First-principles data

formula	case	method	remark	solution energy E_sol of Al from corundum and H2O, with release of monoclinic HfO2 [eV per Al]	absolute change in vacuum-level offset upon doping [eV]
substrate-free HfO2 film 6 cation layers thick, cut parallel to the (-111) plane of the monoclinic P21/c crystal	bare, doped with 1 Al for Hf and 1 interstitial H per 44 Å² cell, dopants in the middle layers	r²SCAN on r²SCAN+rVV10 geometries	not checked against measurements	1.132	0.26